Formula & Symmetry & System & Functional & Remark & Result \\
\hline
CpH adsorbed on hydroxylated α-Al2O3(0001), with 15.3 bridging OH per nm² & - & coverage 0.73 per nm², intact & RPBE-D3//r2SCAN+rVV10 & not checked against measurements & adsorption energy (negative if bound) -0.57 eV \\
indium gallium zinc oxide & P2/m, no. 10 & N_O-Zn_Ga pair, Ga and Zn ordered in rows, charge +1, spin 1/2, on the O site with 2 Ga and 2 Zn at a mean 1.99 Å, about Cs symmetry, nucleus: Zn with 4 O at 1.91 to 2.01 Å, part of the defect, 3.16 Å from the atom with the most spin & r2SCAN on HSE06 geometries & this charge is never the stable one & quadrupole coupling eQVzz/h of ⁶⁷Zn 10.0 MHz; net spin on the atom (in its Voronoi cell) 0.000 electrons \\
hydroxylated m-HfO2(001) [7.6 bridging OH nm⁻²] & - & etch step *Hf + *OH + HCl(g) + H2O(g) → *Hf-Cl + H2O(g) + H2O(g) (HCl turning OH into H2O, with H2O as the proton's relay), lateral cell area of 1.06 nm² & ωB97M-V//r2SCAN+rVV10 & not checked against measurements & reaction energy (from the separated reactants to the separated products) 0.30 eV; reaction energy (from the separated reactants to the separated products, at the best site found) 0.07 eV; reaction energy (from the separated reactants to the adsorbed products, before desorption) -1.72 eV \\
InGaZnO4 (space group R3m) with 6.25% Ti substitution on the Zn sublattice (7.7×10²⁰ cm⁻³) & - & crystalline, Ga and Zn in distinct layers, ordered neutral dopants, lattice constants fixed at pristine r2SCAN values, SOC neglected & TASK on r2SCAN geometries & not checked against measurements & Fermi level above the conduction band edge (undoped host with as many electrons in rigid bands) 1.326 eV; density of states at the Fermi level (undoped host with as many electrons in rigid bands) 2.2e+21 per eV per cm³ \\
the reaction Al(C2H5)3Cl* + Rh(PF3)2* → Al(C2H5)2Cl* + Rh(C2H5)(PF3)2* on Al/Rh-terminated RhAl(110) & - & - & optB88-vdW//rev-vdW-DF2 & this method puts whole depositions too far uphill & reaction energy (each species adsorbed separately) -0.27 eV \\
diamond cubic elemental silicon & - & Ta_i center, spin state with total moment 2 μB for defect charge +1 and 1 μB for defect charge 0 & DD-r2SCAN & the spin is unsure; from an extrapolated curve; such barriers missed their lab check, and real ones can be far lower & classical capture barrier from the configuration-coordinate curves (electron capture at charge +1) 0.82 eV; classical capture barrier from the configuration-coordinate curves (hole capture at charge 0) 1.00 eV \\
fluorine substituting for oxygen in amorphous indium gallium zinc oxide (In:Ga:Zn = 4:2:3) & - & averaged over sites, Fermi level at EC, chemical potentials from ½F2 and ½O2 & DD-PBE0 & a learned potential made the glass; not checked against measurements & formation energy (charge +1) -0.66 eV \\
Zn in place of one Al atom 4.0 Å below the Al-terminated Al3Ta(110) surface & - & - & rev-vdW-DF2 & this method missed its lab check on pure metals & substitution energy (Zn taken from solid Zn, Al returned to solid Al) 0.32 eV \\